DFT results

Q³ α-cristobalite SiO2(101) surface (4.9 SiOH nm⁻²), band of the antisymmetric Si-O stretch of O bonded to two Si (one mode per cell) at the reacting site before the step O-SiMe3* + AlMe3 → O-AlMe2* + SiMe4 (earlier: SiMe3(NMe2) binds at O-H and loses NMe2 as HNMe2), 1.6 nm² supercell by rev-vdW-DF2 (remark: such values missed their lab check in r2SCAN+rVV10) => harmonic wavenumber 1042 cm-1